[DFT (r2SCAN)] lanthanum oxyfluoride (Pnma): La 5d orbital occupancy per atom = 1.1, lanthanum 5d band centre (filled states only, valence band top at zero) = -2.10 eV, La 4f orbital occupancy per atom = 0.2, lanthanum 4f band centre (filled states only, valence band top at zero) = -1.08 eV, O 2p orbital occupancy per atom = 4.8, oxygen 2p band centre (filled states only, valence band top at zero) = -0.77 eV
[DFT (r2SCAN)] Sr3AgSbO6 (R-3c): O 2p orbital occupancy per atom = 5.2, oxygen 2p band centre (filled states only, valence band top at zero) = -2.32 eV